r2SCAN run on 4H-SiC, C_i–Mg_Si center, 4H polytype, charge -2, on the Si site with 4 C at 1.88 to 1.89 Å and the C site with 4 Si at 1.88 to 1.90 Å, atom: C with 1 C at 1.34 Å, 2 Si at 1.77 to 1.85 Å and 1 Mg at 2.17 Å, part of the defect finished: ground-state Bader charge of C = -1.39 e